When the Mnᵢ defect in tetragonal TiBaO₃ is calculated with DD-RSH-CAM (remark: the perfect host is probably unstable at 0 K; a lower state may be missing; this method missed its lab check on levels), the zero phonon line (hole capture at charge +2) is 3.13 eV, the relaxation energy (hole capture at charge +2) is 1.48 eV, the mean phonon energy (hole capture at charge +2) is 68 meV, the lower bound on the Huang Rhys factor (hole capture at charge +2) is 21.6, the classical barrier to nonradiative capture (hole capture at charge +2) is 0.46 eV and the emission peak if radiative (hole capture at charge +2) is 1.65 eV.

We ran r2SCAN+rVV10 on the band of the Ge-H stretch of GeH bonded to Ge and two Si (one mode per cell) at the reacting site before the step O-H* + MoO2Cl2 → O-MoO2Cl* + HCl on Si₀.₅Ge₀.₅(100) with OH bonded to each dimer's Si and H bonded to its Ge, alternating from side to side along the dimer row (in-plane cell area of 1.2 nm²) (remark: one random arrangement of the alloy) and found that its harmonic wavenumber is 2035 cm-1, its anharmonic wavenumber (Morse estimate) is 1954 cm-1 and its harmonic wavenumber with D in place of H is 1449 cm-1.

We ran PBEsol (partly with r2SCAN force constants) + T-matrix and Boltzmann transport on the Rh_Si defect in β-Si₃N₄ (q = +1, w/o free-carrier scattering, directional avg.) (remark: the same calculation in r2SCAN missed its lab check on dopants that give free carriers; the defect's scattering is probably a little low; may not be converged in the phonon mesh; rough, as it's largely extrapolated to long waves; this method makes the pure crystal's conductivity far too high) and found that its lattice thermal conductivity at 300 K (1e21 defects/cm³) is 17.2 W/(m K).

When the abstraction Zn(C₂H₅)₂(g) + O(g) → Zn(C₂H₄)(C₂H₅)(g) + OH(g) is calculated with transition-state theory with Eckart tunneling on PBE0-D3(BJ)//ωB97X-D3(BJ) (remark: in ωB97M-V at 300 °C it's limited by collisions, so only an upper bound; overstated, as the saddle lies below the reactants; the pair may be trapped as a complex), the log10 of the rate constant in cm³ molecule⁻¹ s⁻¹ (100 °C, high-pressure limit) is -9.2, the log10 of the rate constant in cm³ molecule⁻¹ s⁻¹ (200 °C, high-pressure limit) is -9.2, the log10 of the rate constant in cm³ molecule⁻¹ s⁻¹ (300 °C, high-pressure limit) is -9.1 and the log10 of the rate constant in cm³ molecule⁻¹ s⁻¹ (400 °C, high-pressure limit) is -9.1.

When the Pd_Sc defect in Al₇ScN₈ (space group Cm) (ordered alloy) is calculated with HSE06, the zero phonon line (hole capture at charge -1) is 2.73 eV, the relaxation energy (hole capture at charge -1) is 0.55 eV, the mean phonon energy (hole capture at charge -1) is 81 meV, the lower bound on the Huang Rhys factor (hole capture at charge -1) is 6.9, the classical barrier to nonradiative capture (hole capture at charge -1) is 2.13 eV and the emission peak if radiative (hole capture at charge -1) is 2.18 eV.

We ran PBEsol on the band of the Si-O stretch of OH bonded to Hf and Si (mixed with the torsion of OH bonded to Si; 2 modes per cell) at the reacting site before the step Hf-O-H* + SiCl4 → Hf-O-SiCl3* + HCl (earlier: HfCl4 binds at O-H and loses Cl as HCl, then H2O replaces the grafted group's Cl with OH, releasing HCl (three times)) on Q³ α-cristobalite SiO₂(101) surface (4.9 SiOH nm⁻²) (in-plane cell area of 1.6 nm²) and found that its mean length of the stretching bonds is 1.679 Å.

When the etch reaction HfF4(s) + 2 N2H4(g) → HfF4(N2H4)2(g) of bulk HfF4 (space group C2/c) is calculated with r2SCAN+rVV10, the overall reaction energy per atom removed is 0.36 eV.

We ran B3LYP-D4/C-PCM on the intermediate of Si-Si bond oxidation by HO₂⁻ in water, computed on the SiH₂(SiH₃)-SiH₃ cluster model of silicon (1 further explicit water, etchant at 1 mol/L, multistep oxidation; at this point: with the bond whole) and found that its Si-Si distance (bond to the leaving group) is 2.370 Å.

We ran rev-vdW-DF2 on the band of the rock of GeH3 bonded to Ge (mixed with the motion of the slab's own bonds; one mode per cell) at the reacting site after the step Ge2H6(g) → Ge2H5* + H* (at two bonded surface atoms (bare Si and bare Si)) on otherwise H-covered Si(110) (1.3 nm² cell) (remark: not checked against measurements; the product may have lower forms) and found that its infrared intensity (per cell, field normal to the surface) is 10 km/mol.

When one Ta atom on free-standing pristine monolayer 1H-MoS₂, at 2% biaxial tension is calculated with rev-vdW-DF2 on r2SCAN+rVV10 geometries (remark: not checked against measurements; a lower state that displaces an atom of the sheet isn't counted), the barrier to pass through the sheet from its deepest site is 1.73 eV.

When HfS2 (P-3m1) with Br on 5.56% of the S sites (1.7×10²¹ cm⁻³) (bulk layered crystal, periodic array of neutral dopants, at the undoped r2SCAN+rVV10 lattice, no spin-orbit coupling) is calculated with HSE06 on r2SCAN+rVV10 geometries (remark: not checked against measurements), the Fermi level above the conduction band edge (undoped host with as many electrons in jellium) is 0.185 eV.

We ran harmonic transition-state theory on r2SCAN+rVV10//rev-vdW-DF2 on the dissociation of Ir(acac)3* into Ir(acac)2* and acac* on Ir(111) with 23.0 preadsorbed B atoms per nm² (1.61 nm² cell, acac: acetylacetonate) (remark: the same calculation in rev-vdW-DF2 missed its lab check on clean surfaces' barriers; the layer has a lower arrangement that the search missed; the search may have missed a lower arrangement of the layer; the path may rise further; only an estimate, as no saddle converged; may be too fast, as any rise to the separated fragments isn't counted) and found that its log10 of the forward rate constant in s⁻¹ (200 °C) is -5.5, its log10 of the forward rate constant in s⁻¹ (300 °C) is -2.4, its log10 of the forward rate constant in s⁻¹ (400 °C) is -0.2 and its log10 of the reaction probability per collision from the gas (300 °C) is -3.5.

We ran r2SCAN on the Zr_Hf-Mg_Hf complex in monoclinic HfO₂ (space group P2₁/c) (charge -2, atom: O with 1 Zr at 1.99 Å, 1 Hf at 2.07 Å and 1 Mg at 2.07 Å, 2.0 Å from the defect) and found that its Bader charge of O (ground state) is -1.32 e and its change in the Bader charge of O (from the perfect crystal) is -0.03 e.

We ran PBEsol ΔSCF on r2SCAN+rVV10 geometries on a Cl atom (in Cl3Ta; bonded to Ta; accepting an H bond from N; Cl-Ta 2.39 Å; one of 2 alike) of the adsorbed product of the step N-TaCl4* + H → N-TaCl3* + HCl (earlier: TaCl5 binds at N-H and loses Cl as HCl) on θ-TaN(0001), with a full layer of NH in the places of the next N (adsorption density 1.12 nm⁻²) (remark: not checked against measurements; an idealized termination; the program warned about the relaxation's electronic state; the slab is probably too thin, so it may be 0.4 eV off; the product may have lower forms) and found that its core-level Cl 2p3/2 binding-energy shift (relative to Cl bonded to Ta in gaseous TaCl5, a mean over 5 such atoms, after adding the adsorbate-free surface's work function) is -5.04 eV.

We ran r2SCAN+rVV10 on a 6-atom Nb cluster on monolayer WS2 (lowest flat-lying form) and found that its shortest Nb-Nb distance within the cluster is 2.23 Å, its shortest distance to a surface S atom is 2.43 Å, its net Bader charge on the cluster is 1.92 e, its net Hirshfeld spin moment on the cluster is 0.1 μB and its adhesion energy against the free cluster frozen in this shape (positive if bound) is 5.29 eV.

When a ZrSSe/ZrSe₂ stack with the upper layer slid 5/12 of the long diagonal away from AbC CaB stacking, ZrSSe uppermost in S-Zr-Se order from the bottom (commensurate cell strained to a common lattice, A/B/C lettering from the lowest plane up, upper case for anions, AbC AbC at a shift of 1/3) is calculated with r2SCAN+rVV10 (remark: not checked against measurements), the energy relative to AbC AbC stacking is 11.82 meV per unit cell, the interlayer spacing between the facing atomic planes is 3.118 Å and the electrostatic potential step (vacuum above minus below) is -69.1 mV.

When a Si dangling bond (backed by two Ge and one Si) near the interface of HfO2/SiO2 on Si0.75Ge0.25(001) strained to Si (0.6 Å into the Si0.75Ge0.25 from interface 4, the lower (001) face of Si0.75Ge0.25 against SiO2, total charge +1, reaction: Si-H → H in one of that atom's back bonds) is calculated with HISS + transition-state theory with a kT/h prefactor (remark: one path at one site in one model; a carrier stays in the bands, so the reacting atoms have another charge; the same calculation in HSE06 missed its lab check), the log10 of the zero-point-corrected forward rate per second (at 125 °C) is -8.3, the log10 of the zero-point-corrected forward rate per second (at 400 °C) is 0.6, the log10 of the zero-point-corrected reverse rate per second (at 125 °C) is 9.5 and the log10 of the zero-point-corrected reverse rate per second (at 400 °C) is 11.1.

We ran HSE06 on a Si vacancy near the interface of SiO2 on Si0.5Ge0.5(001) strained to Si (0.9 Å into the Si0.5Ge0.5 from interface 1, at a site bonded to 1 Ge + 2 O + 1 Si) (remark: one site in one model; one charge is only metastable; the defect moves or rebonds away from this site; this method missed its lab check; includes rebonding) and found that its vertical level above valence band of Si0.5Ge0.5 (charge -2 to -1) is 0.19 eV, its relaxation energy after the vertical transition (charge -2 to -1) is 1.60 eV and its mass-weighted displacement ΔQ between the charge states (-1/-2) is 12.3 amu^½ Å.

We ran rev-vdW-DF2 on a stepped Mo(321) slab with one Rh-for-Mo substitution in its topmost atomic plane and found that its height of Rh above the clean surface's top atoms is -0.05 Å, its displacement of Rh from the lattice site is 0.06 Å, its distance from Rh to the nearest Mo is 2.55 Å, its Bader charge of Rh is -0.81 e and its largest displacement of a host atom is 0.07 Å.

When an O atom (bonded to 2 In and 2 Zn; 2.90 Å from the defect) at an O vacancy holding one H (charge +1; as H on metal; the missing O was bonded to 2 In and 2 Zn; nearest metals Zn at 1.7 Å, In at 2.2 Å, In at 2.5 Å, Zn at 2.7 Å and Ga at 3.2 Å) in amorphous In-Ga-Zn oxide (In:Ga:Zn = 1:1:2) is calculated with r2SCAN (remark: not checked against measurements; a learned potential made the glass; without the cell's charged background, about 0.2 eV higher per unit of positive charge; with the core hole its sign may differ), the initial-state O 1s binding-energy shift (relative to its element's mean in the defect-free film) is 0.37 eV and the initial-state O 1s binding-energy shift (relative to the same atom without the defect) is 0.32 eV.

When the etch step (*Ge)2(*GeH)Ge(NH2) + HCl(g) → (*Ge)2GeCl(NH2) + *GeH2 (HCl breaking the Ge-Ge dimer bond) on H-terminated Ge(100)-(2×1) (one H per dimer atom) (simulation cell of 1.28 nm²) is calculated with HSE06-D3(BJ)//r2SCAN+rVV10 with a ωB97M-V cluster correction (remark: not checked against measurements), the reaction energy (from the separated reactants to the product) is -0.78 eV.

We ran HSE06 on r2SCAN geometries on a Ga atom (bonded to 4 O; to 5 O without the defect; 2.41 Å from the defect) at an O vacancy (charge +2; the missing O was bonded to 1 In, 1 Ga and 2 Zn; nearest metals Zn at 2.1 Å, Zn at 2.3 Å, In at 2.4 Å, Ga at 2.4 Å and Zn at 3.3 Å) in a-InGaZnO (In:Ga:Zn = 2:1:3) (remark: such values missed their lab check; a learned potential made the glass) and found that its quadrupole coupling C_Q of ⁷¹Ga is -15.0 MHz.

When the ligand transfer O* + Htfac → O-H* + tfac* (tfac = trifluoroacetylacetonate), which hands tfac to a top Ga atom (originally bonded to 3 O) on bare β-Ga2O3(010) (1.37 nm² cell) is calculated with r2SCAN+rVV10 (remark: not checked against measurements; no saddle was found; the barrier from the intact adsorbed state is unknown; the surface is metastable, as it has a lower form), the activation barrier (from the start of the path) is 0.00 eV.

We ran DD-PBE0 on HSE06 geometries on the Zr_Al-Ge_Al complex in wurtzite AlN (charge -1, spin 1/2, about Cs symmetry, nucleus: Al with 4 N at 1.88 to 1.90 Å, 5.3 Å from the atom with the most spin, mean of 2 alike) (remark: the isotropic part lacks core polarization) and found that its isotropic ²⁷Al hyperfine coupling a is 8.57 MHz and its axial ²⁷Al hyperfine coupling b (A∥ = a + 2b) is 0.59 MHz.

We ran r2SCAN on a V_O–2H complex near the Si₄O₅N₂/Si(001) interface (4.7 angstroms inside the Si₄O₅N₂ (amorphous) from interface 1) (remark: one site in one model; one charge is only metastable; the passivant doesn't stay bonded at the defect; the defect moves or rebonds away from this site; its rebonding leaves an atom further out short of a bond; the same calculation in HSE06 missed its lab check) and found that its transition level above valence band of Si (+4/+3) is -1.36 eV and its transition level above valence band of Si (+3/+2) is -0.63 eV.

When a gallium dangling bond back-bonded to three As atoms with an H atom added, near the interface of Al₂O₃ on In₀.₅Ga₀.₅As(110) (1.1 Å into the In₀.₅Ga₀.₅As from interface 1, its upper (110) face against Al₂O₃) is calculated with r2SCAN (remark: one site in one model; shallow levels aren't counted; a lower structure may be missing), the stable charge across the gap of In0.5Ga0.5As is 0.00 e.

We ran PBEsol (partly with r2SCAN force constants) + T-matrix and Boltzmann transport on the Nb_Si defect in 4H-SiC (4H, site Si_k, q = -1, 2S = 2, n_def = 1 × 10²⁰ cm⁻³, no phonon-carrier scattering, directional avg.) (remark: the same calculation in r2SCAN missed its lab check on dopants that give free carriers; the defect's scattering is probably a little low; leaves out scattering by the defect's spin or reorientation; rough, as its electronic state depends on the k-points; sensitive to a small gap between the defect's levels) and found that its lattice thermal conductivity at 300 K (with only the defect's force-constant change) is 226 W/(m K).

When the Hᵢ-V_In complex in ZnGaInO₄ (space group P2/m) (ordered-cation cell, In site, coordination number 6 (O), d_avg = 2.19 Å, M = 1 μB (q = +1), M = 0 μB (q = 0)) is calculated with HISS (remark: one charge is never the lowest (negative U); such values missed their lab check), the vertical emission energy if radiative (electron capture at charge +1) is 0.36 eV, the vertical photoionization energy (electron release from charge 0) is 3.68 eV, the vertical emission energy if radiative (hole capture at charge 0) is 0.37 eV and the vertical photoionization energy (hole release from charge +1) is 3.68 eV.

We ran HSE06 on r2SCAN geometries on a Ga atom (bonded to 4 O; to 5 O without the defect; 1.95 Å from the defect) at an O vacancy (charge +2; the missing O was bonded to 2 Ga and 1 Zn; nearest metals Ga at 1.9 Å, Zn at 2.0 Å, Ga at 2.7 Å, Ga at 3.3 Å and Zn at 3.4 Å) in a-GaZnO (Ga:Zn = 1:1) (remark: such values missed their lab check; a learned potential made the glass) and found that its quadrupole coupling C_Q of ⁷¹Ga is -23.0 MHz.

We ran RPBE on rescaled r2SCAN geometries on one chlorine atom captured by a single vacancy in Ti (space group P6₃/mmc) (remark: not checked against measurements) and found that its log10 of the vacancies per host atom needed to trap half of the Cl (100 °C) is -16.4, its log10 of the vacancies per host atom needed to trap half of the Cl (400 °C) is -9.6 and its log10 of the vacancies per host atom needed to trap half of the Cl (800 °C) is -6.5.

We ran ωB97M-V//ωB97X-D3(BJ) on the gas-phase ion-pair formation e⁻ + PtCl2(cod) → PtCl2⁻ + cod⁺ + e⁻ (cod: 1,5-cyclooctadiene) (remark: not checked against measurements) and found that its thermochemical threshold energy at 0 K is 8.25 eV.

When a Ta atom (in C8H24N4Ta; bonded to 4 N, and to 2 O of the surface) of the adsorbed product of the step O-H* + Ta(NMe2)5 → O-Ta(NMe2)4* + HNMe2 on hydroxylated monoclinic ZrO2(001), with 7.5 bridging OH per nm² (coverage 0.93 per nm²) is calculated with PBEsol ΔSCF on r2SCAN+rVV10 geometries (remark: not checked against measurements; the product may have lower forms; less sure for a transition metal in a compound), the core-level Ta 4f7/2 binding-energy shift (relative to Ta bonded to 5 N in gaseous Ta(NMe2)5) is 0.68 eV.